First-principles data

(100) Hf3Ge2 surface [P4/mbm], 14.2 Å film by PET-OMAD-S (machine-learned potential) -> specific surface energy 2.16 J/m2
marcasite-type FeSe2 [Pnnm], (010) surface, 8.7 Å film by DFT-PBEsol (remark: doubtful: it includes the strain energy of another functional's geometry) -> specific surface energy 1.24 J/m2
(10-10) 211 MAX phase V2AlC surface, 12.5 Å film by DFT-r2SCAN -> specific surface energy 3.28 J/m2
(100) t-HfO2 surface, 3.6 Å film by SevenNet-0 (machine-learned potential) -> specific surface energy 0.89 J/m2
(110) B2 CoAl surface [Pm-3m], 4.0 Å film by DFT-PBE -> specific surface energy 2.27 J/m2
(100) TiTa2Nb2N5 surface [C2/m], 10.4 Å film by MACE-MPA-0 (machine-learned potential) -> specific surface energy 1.35 J/m2
AlBNSb [P3m1], (11-20) surface, 5.1 Å film by DFT-PBEsol -> specific surface energy 0.58 J/m2
(001) aragonite-type SrCO3 surface, 17.0 Å film by PBE+D3 (remark: doubtful: it includes the strain energy of another functional's geometry) -> specific surface energy 0.86 J/m2